First-principles data

1. gas-phase reaction MoO2Br2 + cyclo[NHSiH2NHSiH2] → MoO2(NHSiH2NHSiH2Br)Br, second reactant: a molecular model of a silazane ring of two Si; surface modeled: silicon nitride: PBE0-D3(BJ)//ωB97X-D3(BJ) (remark: not checked against measurements; the new group bends back onto the metal, which a surface may not allow; a structure keeps a stray imaginary mode) reaction enthalpy at 298 K -103.0 kJ/mol
2. gas-phase reaction YCl3 + H2O → YCl2(OH) + HCl: ωB97M(2)//PBE0-D3(BJ) (remark: not checked against measurements) reaction enthalpy at 298 K 34.6 kJ/mol
3. the gas-phase reaction TaH3Cp2 → TaH2Cp2 + H: r²SCAN+rVV10//PBE0-D3(BJ) (remark: not checked against measurements) reaction enthalpy at 298 K 263.6 kJ/mol
4. gas-phase insertion reaction of SiH2 with IrH(CO)4 giving Ir(SiH3)(CO)4: PBE0-D3(BJ)//ωB97X-D3(BJ) (remark: the same calculation in ωB97M-V missed its lab check on transition metals' reaction enthalpies) reaction enthalpy at 298 K -279.0 kJ/mol
5. gas-phase reaction Ge(OiPr)2 → GeH(OiPr) + Me2CO: ωB97M-V//PBE0-D3(BJ) (remark: not checked against measurements) reaction enthalpy at 298 K 155.0 kJ/mol, Gibbs energy of reaction at 298 K and 1 bar 101 kJ/mol, Gibbs energy of reaction at 500 K and 1 bar 63 kJ/mol, Gibbs energy of reaction at 700 K and 1 bar 24 kJ/mol
6. gas-phase reaction LaEt3 → LaHEt2 + C2H4: CCSD(T)//PBE0-D3(BJ) (remark: not checked against measurements) reaction enthalpy at 298 K 116.0 kJ/mol
7. bimolecular gas-phase abstraction step CH3 + MoCl5 → CH3Cl + MoCl4: r²SCAN-D4//ωB97X-D3(BJ) (remark: the same calculation in ωB97M-V missed its lab check on transition metals' reaction enthalpies) reaction enthalpy at 298 K -133.0 kJ/mol
8. the gas-phase reaction Al(N(CH3)2)F2 → AlHF2 + CH3NCH2: ωB97M(2)//PBE0-D3(BJ) (remark: not checked against measurements) reaction enthalpy at 298 K 175.1 kJ/mol